First-principles data

Calculations on an interstitial W solute atom in hydrogenated amorphous silicon carbonitride SiCN:H (39% H) (charge 0, mean over cells' lowest sites) with PBEsol on r2SCAN geometries (remark: not checked against measurements; the glass is a bond-switching model; the glass settled further in some cells) yield a heat of solution relative to bulk W of 3.18 eV and a dissolution energy with respect to a free W atom of -5.96 eV.
With r2SCAN+rVV10 on rescaled r2SCAN geometries, we obtain for P bound to the Ni vacancy in Ni₃Al (trinickel aluminide) (space group Pm3̄m) (P next to 8 Ni and 4 Al, including the vacancy's formation, P taken from P2 gas, removed Ni referred to the pure element) (remark: not checked against measurements; run without spin, though r2SCAN would give the crystal moments) an E_sol (no ZPE) of -2.26 eV and a solution energy E_sol with r²SCAN ZPE of -2.24 eV.
With r²SCAN, we obtain for interstitial Cl in PtAl₂ (platinum dialuminide) (space group Fm3̄m) (most stable site, Cl takes a site of Pt and pushes that atom out, Cl next to 8 Al, host Pt displaced off the lattice sites, Cl taken from HCl with release of H2) (remark: not checked against measurements; the lowest interstitial has a host atom off its site, which may take a high barrier to reach; in the undisturbed crystal it would dissolve less, bind to vacancies much more strongly and perhaps move faster) an E_sol (no ZPE) of 1.37 eV and an E_sol (with ZPE) of 1.35 eV.
With optB86b-vdW on r2SCAN geometries, we obtain for a Sc-on-Ta substitution in TaC (tantalum monocarbide) (space group Fm3̄m) (remark: not checked against measurements) a solution energy of Sc relative to bulk Sc and bulk Ta of -1.13 eV.
Calculations on one He atom in a-Y₂O₃ (at one cell's lowest site, centred 2.35 Å from the nearest atom of the undisturbed glass, closest contact He to Y 2.45 Å) with r2SCAN on r2SCAN+rVV10 geometries (remark: not checked against measurements; a learned potential made the glass) yield a gas insertion energy E_ins (w.r.t. the free gas, negative for binding) of 0.32 eV.
Calculations on a K-on-Ir substitution in IrSi (iridium monosilicide) (space group Pnma) (rich limits set by the pure elements or spontaneous vacancies, ignoring other compounds) with RPBE on r2SCAN geometries (remark: not checked against measurements) yield a solution energy of K under Ir-rich conditions, relative to bulk K of 5.47 eV and a solution energy of K under Si-rich conditions, relative to bulk K of 4.15 eV.
Calculations on a Bi-on-Al substitution in Al₃Ru₂ (space group I4/mmm) (the lowest of the inequivalent sites, rich limits set by the pure elements or spontaneous vacancies, ignoring other compounds) with PBEsol on r2SCAN geometries (remark: not checked against measurements) yield a solution energy of Bi under Ru-rich conditions, relative to bulk Bi of 1.57 eV and a solution energy of Bi under Al-rich conditions, relative to bulk Bi of 2.68 eV.
With PBEsol on r2SCAN geometries, we obtain for interstitial Rh in ZrN (zirconium mononitride) (space group Fm3̄m) (remark: not checked against measurements; it pushes an atom of N off its site) a heat of solution of Rh from bulk rhodium of 8.11 eV.
With PBEsol on r2SCAN geometries, we obtain for a Ca-on-Zr substitution in ZrSi₂ (zirconium disilicide) (space group Cmcm) (rich limits set by the pure elements or spontaneous vacancies, ignoring other compounds) (remark: not checked against measurements) a solution energy of Ca under Zr-rich conditions, relative to bulk Ca of 1.77 eV and a solution energy of Ca under Si-rich conditions, relative to bulk Ca of -0.51 eV.
Calculations on interstitial Ge in Ni₂Si (dinickel silicide) (space group Pnma) with RPBE on r2SCAN geometries (remark: not checked against measurements; it pushes an atom of Si off its site) yield a heat of solution of Ge from bulk germanium of 3.88 eV.
With RPBE on r2SCAN geometries, we obtain for Sn on W's site in WC (space group P-6m2) (rich limits set by the pure elements or spontaneous vacancies, ignoring other compounds) (remark: not checked against measurements) a solution energy of Sn under W-rich conditions, relative to bulk Sn of 5.81 eV and a solution energy of Sn under C-rich conditions, relative to bulk Sn of 5.40 eV.
With r²SCAN, we obtain for interstitially incorporated Sb in amorphous TiSi (relaxed from the largest voids, mean over sites) (remark: not checked against measurements; a learned potential made the glass) a heat of solution relative to bulk Sb of 1.15 eV.
Calculations on interstitially incorporated Ni in amorphous La₂O₃ (charge +1, Fermi level at mid-gap, mean over cells' lowest sites) with DD-PBE0 on r2SCAN geometries (remark: not checked against measurements; a learned potential made the glass; the glass settled further in some cells) yield a dissolution energy with respect to a free Ni atom of -3.69 eV.
With r²SCAN, we obtain for an Y-on-Al substitution in RhAl (rhodium aluminide) (space group Pm3̄m) (remark: not checked against measurements) a solution energy of Y relative to bulk Y and bulk Al of 1.67 eV.
Calculations on a W-on-Al substitution in NbAl₃ (niobium trialuminide) (space group I4/mmm) (the lowest of the inequivalent sites) with r²SCAN (remark: not checked against measurements) yield a solution energy of W relative to bulk W and bulk Al of 2.36 eV.
Calculations on a Zn-on-C substitution in NbC (niobium(IV) carbide) (space group Fm3̄m) with r²SCAN (remark: not checked against measurements) yield a heat of solution of zinc (references: bulk Zn, diamond-phase carbon) of 3.37 eV.